compound & space group & functional & ΔH$_f$ [eV per atom] \\
\hline
Nb$_3$Te$_2$ (niobium telluride) & I4/mmm, no. 139 & r²SCAN+rVV10 & -0.42 \\